Calculated properties

Formula & Symmetry & System & Theory & Remark & Result \\
\hline
Nb$_4$GeSe$_8$ & #216 & - & DFT-PBEsol & - & formation energy -0.76 eV per atom \\
KTlS & P21/m & - & DFT-r2SCAN & - & hole mass (harmonic mean over directions) 0.972 m_e \\
VMo$_4$ & #12 & - & HSEsol+SOC & - & calculated band gap 0.00 eV \\
BaAg$_2$BSe$_4$ & #121 & (100) facet, 17.0 Å thick film & DFT-PBEsol & - & work function 5.11 eV \\
Sr$_2$Zn$_4$Ga$_3$Ge & #21 & substitutional In impurity at the Ga site (4-fold site), on 1 of 9 sublattice sites & DFT-r2SCAN & - & lattice constant a 6.142 Å; lattice constant b 6.153 Å; lattice constant c 10.86 Å; mean distance from the doped site to its 4 nearest neighbours 2.727 Å; change in volume per atom 1.466 % \\
RuSn$_2$ & #140 & - & DFT-PBEsol & - & density of states within about 0.4 eV of the Fermi level 0.673 states/eV per atom; shear modulus (Hill average) 69.67 GPa; Young's modulus (Hill average) 178.6 GPa; elastic constant C11 235.8 GPa; elastic constant C12 89.10 GPa; elastic constant C13 89.22 GPa \\
La$_3$IrAu & #63 & - & DFT-r2SCAN & - & volume 30.4 Å³ per atom \\
MgLaSn & #194 & - & DFT-r2SCAN & - & lattice constant a 4.979 Å; lattice constant c 7.793 Å \\
K2HgSeTe & P21/m & - & DFT-PBEsol & - & lowest optical phonon at the zone centre (negative if imaginary) 16.27 cm⁻¹ \\
Hf3Ti2VN6 & P3m1 & neutral N vacancy (site 4 of 6), 48-atom cell, from the pure elements & DFT-r2SCAN & doubtful: the cells may be in different spin or electronic states, so their differences needn't come from the stated change & formation energy 2.42 eV \\
Fe$_5$NiAl$_6$ & #65 & - & DFT-PBEsol & - & lattice constant a 4.025 Å; lattice constant b 12.07 Å; lattice constant c 5.679 Å; density 6.018 g/cm³; mean distance to the nearest neighbour 2.454 Å; shortest distance between two atoms 2.443 Å \\
Cu3SbSe4 & I-42m & Te substituting for Sb, 1 in 4 & PET-OMat-S (machine-learned potential) & - & substitution energy 0.82 eV \\